DFT results

We ran ωB97M-V//ωB97X-D3(BJ) on the gas-phase dissociative ionization e⁻ + Fe(CO)3(NMe3) → Fe(CO)2(NMe3)⁺ + CO + 2 e⁻ (remark: not checked against measurements; far from the other functionals; a ground state's spin is unsure) and found that its thermochemical threshold at 0 K is 6.88 eV.